Computed values

B3LYP-D4/C-PCM run on the second transition state in the aqueous cleavage of the Y-O bond of Y(OH)F(H2O)-OY(OH)2(H2O) (a cluster model of Y2O3) by H3PO4, 3 further explicit waters, etchant at 1 mol/L, a path on which the metal first binds the new group; at this point: Y-O forms finished: angle of the bond being formed to the leaving-group bond = 83 °